Computed values

Task: estimate the ωB97M-V//ωB97X-D3(BJ) result for the gas-phase oxidative addition of H₂O to MoCl₄ to form MoH(OH)Cl₄ (remark: this method missed its lab check on transition metals' reaction enthalpies).
Answer: reaction enthalpy at 298 K 135.4 kJ/mol, Gibbs energy of reaction at 100 °C and 1 bar 195.2 kJ/mol, Gibbs energy of reaction at 200 °C and 1 bar 210.9 kJ/mol, Gibbs energy of reaction at 300 °C and 1 bar 226.4 kJ/mol and Gibbs energy of reaction at 400 °C and 1 bar 241.6 kJ/mol

Task: estimate the ωB97X-D3(BJ) result for gaseous CHF2O⁺ (singlet, rearranged, cation of: difluoromethoxy radical).
Answer: Hirshfeld charge on each F atom 0.10 e and Hirshfeld charge on the O atom -0.01 e

Task: estimate the r²SCAN+rVV10 on rescaled rev-vdW-DF2 geometries result for oxygen replacing one molybdenum atom 4.6 Å below the tetragonal MoSi₂(110) surface terminated by molybdenum and silicon (optimized geometry has O off its nominal site) (remark: the same calculation in rev-vdW-DF2 missed its lab check on pure metals).
Answer: substitution energy (O taken from gaseous H2O minus H2, Mo returned to solid Mo) 4.14 eV

Q: What does r²SCAN-D4/SMD//B3LYP-D4 give for the reaction of the H₂F₃⁻ anion with Si(OH)₃–OSiH₃ (model compound for SiO₂) that cleaves the Si–O linkage in water (associative attack at 1 molar etchant, with 3 more water molecules included explicitly) (remark: this method missed its lab check; in ωB97M-V/SMD it lies below a neighboring minimum, so is no barrier from that side)?
A: The Gibbs energy of the fourth transition state relative to the separated reactants (Si-O breaks, 25 °C) is 28.4 kJ/mol.

Task: estimate the HSE06 on r²SCAN geometries result for an O atom (neighbours Ga at 1.91 Å (which has 5 O), Zn at 1.94 Å (3 O), In at 2.12 Å (5 O); 2.93 Å from the defect) at an O vacancy (charge +1; the missing O was bonded to 1 In, 1 Ga and 2 Zn; nearest metals Ga at 1.6 Å, In at 2.1 Å, Zn at 2.5 Å, Zn at 2.5 Å and Zn at 3.7 Å) in amorphous InGaZnO₄ generated with a cooling rate of 3 K/ps (remark: not checked against measurements; a learned potential made the glass; this form is never the stable one in HSE06).
Answer: isotropic ¹⁷O hyperfine coupling -42.6 MHz, principal ¹⁷O hyperfine value (smallest in size) -29.5 MHz, principal ¹⁷O hyperfine value (middle in size) -30.2 MHz and principal ¹⁷O hyperfine value (largest in size) -68.1 MHz

Task: estimate the r²SCAN + harmonic transition-state theory result for F migration by the interstitial mechanism in ZrN (Fm-3m) (under 1 bar each of HF and H2, as if the solution stayed dilute and no compound formed) (remark: not checked against measurements).
Answer: log10 of the permeability in atoms/(m s) (100 °C) -40.8, log10 of the permeability in atoms/(m s) (400 °C) -14.8 and log10 of the permeability in atoms/(m s) (800 °C) -2.6

Task: estimate the HSE06 + one-dimensional multiphonon theory result for interstitial titanium (Tiᵢ) in Si (silicon) (total magnetic moment 2 μB for q = +2 and 3 μB for q = +1) (remark: this level is far from its measurements; from an extrapolated curve; depends on where the coupling is taken; such values missed their lab check badly, and real capture can be far faster).
Answer: direct multiphonon capture cross-section at 300 K (hole capture at charge +1) 7.3e-18 cm², direct multiphonon capture cross-section at 150 K (hole capture at charge +1) 2.6e-18 cm², direct multiphonon capture cross-section at 450 K (hole capture at charge +1) 1.1e-17 cm², direct multiphonon capture coefficient at 300 K (hole capture at charge +1) 1.1e-10 cm³/s and activation energy of the capture cross-section near 300 K (hole capture at charge +1) 0.03 eV

Task: estimate the rev-vdW-DF2 result for the band of the umbrella of CH3 bonded to N (2 modes per cell) at the reacting site after the step SiMe3(NMe2) → SiMe3* + NMe2* on clean α-Al₂O₃(0001) surface (cell covering 1.4 square nanometres) (remark: such values missed their lab check in r2SCAN+rVV10; the product may have lower forms).
Answer: harmonic wavenumber (intensity-weighted mean) 1395 cm-1